Q: What does r²SCAN give for Au1 Co1 Sn4 (P4/mmm)?
A: The position of the reflectivity dip is 620 nm and the reflectance at the local minimum of the reflection spectrum is 59 %.

Task: estimate the HSE06 result for Ac3 K4 Pa1 S8 (R-3m).
Answer: calculated E_gap 0.00 eV

Q: What does r²SCAN give for SrCa8Pd6 (R-3)?
A: The number of electrons in occupied 4d states per Pd atom is 9.7 and the Pd 4d-band center vs. EF (occupied states) is -2.83 eV.

Task: estimate the r²SCAN result for Mn1 Ni2 (C2/m).
Answer: E_f -0.18 eV per atom